First-principles data

An F atom (bonded to Si; one of 2 alike) of intact adsorbed SiF4 on hydroxylated anatase TiO2(001), with 4.7 terminal OH per nm² (coverage 0.78 per nm²) was studied in PBEsol ΔSCF on r2SCAN+rVV10 geometries (remark: not checked against measurements; the real surface's full reconstruction is left out), where its EB(F 1s) − EB(F 1s, F bonded to Si in SiF4 gas) equals -2.52 eV.